DFT (r2SCAN) gives HfS2 (hafnium sulfide) (space group P-3m1) a volume of 23.6 Å³ per atom.